Computed values

DFT (r2SCAN) predicts that Ba5CAs2 [I41/a] has a volumetric mass density of 3.74 g/cm³, an energy above the convex hull of competing phases of 24 meV/atom, an energy of cohesion of 3.79 eV atom⁻¹ and a N(EF) of 0.27 per eV per atom. DFT (r2SCAN) predicts that GeSi2N4 [P21/m] has a volumetric mass density of 3.98 g/cm³, an energy above the convex hull of competing phases of 8 meV/atom and an energy of cohesion of 5.53 eV atom⁻¹. DFT (r2SCAN) predicts that CsK2NaGe2Si2 [Pnma] has a volumetric mass density of 2.74 g/cm³ and an energy of cohesion of 2.78 eV atom⁻¹. DFT (r2SCAN) predicts that La2TiAu4O2 [Cmce] has a volumetric mass density of 10.49 g/cm³, an energy above the convex hull of competing phases of 149 meV/atom, an energy of cohesion of 5.18 eV atom⁻¹ and a N(EF) of 0.16 per eV per atom.